yttrium platinum sulfide (Y6PtS5) [C2/m] by r2SCAN -> elastic constant (C44) 66.8 GPa, elastic constant (C55) 67.6 GPa, elastic constant (C66) 52.6 GPa, elastic constant (C15) -19.7 GPa, elastic constant (C25) 20.9 GPa, elastic constant (C35) 0.5 GPa
rubidium platinum neptunium sulfide (Rb2Pt3NpS6) [Fmmm] by r2SCAN+rVV10 -> theoretical band gap 1.09 eV